r2SCAN molecular dynamics gives the recoil ejection of Mg from the surface of Cl-modified MgO(100) (O → 2 Cl, 5.7 per nm²), initially bare (1.41 nm² slab at 0 K, Mg launched at 11.52 eV along the outward normal from 1.42 Å below the top atom, 6 bonds to substrate Cl, single run) a force pulling the Mg back (at 44.86 fs) of 2.19 eV/Å, a force pulling the Mg back (at 55.12 fs) of 1.46 eV/Å, a force pulling the Mg back (at 64.77 fs) of 1.29 eV/Å, a force pulling the Mg back (at 77.98 fs) of 1.07 eV/Å, a force pulling the Mg back (at 93.4 fs) of 0.67 eV/Å and a force pulling the Mg back (at 107.96 fs) of 0.45 eV/Å.